Calculated properties

compound	space group	case	method	remark	result
Ge2O6Ti	C2, no. 5	-	PBEsol	-	theoretical smallest direct gap 4.224 eV
3R-MoS2	-	+2% [0001] uniaxial strain	GFN1-xTB (tight binding)	doubtful: it relaxed to a cell whose proportions differ from the given one's by over 8%	energy relative to the unstrained cell 1.449 meV/atom; uniaxial stress, positive in tension 1.226 GPa
GeSi2	P-3m1, no. 164	+2% (0001) biaxial strain, out-of-plane dimension fixed	PBEsol	-	lowest optical phonon at the zone centre (negative if imaginary) 67.32 cm⁻¹
ordered RuGe0.25Si0.75	R3, no. 146	+4.5% [0001] uniaxial strain	PBEsol	-	volume 13.5 Å³ per atom